Computed values

crystal & symmetry & system & method & result \\
\hline
ZnAu2F8 & P21/c & Ag substituting for Zn, 1 in 4 & DFT-HSE06 & calculated E$_{LUMO}$ − E$_{HOMO}$ 2.231 eV; net magnetic moment of the simulation cell (spin only) 1 Bohr magnetons; largest on-site spin moment 0.659 Bohr magnetons \\
Na$_2$MnP$_2$O$_7$ & P$\bar{1}$ & Ag$_{Na}$ center (5-fold site), 1-in-8 replacement & GW (G0W0@r2SCAN) & calculated max. energy gap near E$_F$ 5.481 eV; calculated E$_{LUMO}$ − E$_{HOMO}$ 5.481 eV \\